ZrSiO4 in I41/amd, Ir-on-Si substitution / r²SCAN / closest iridium–oxygen distance, charge state -5 2.00 angstrom / Ir off-site displacement, q = -5 0.97 angstrom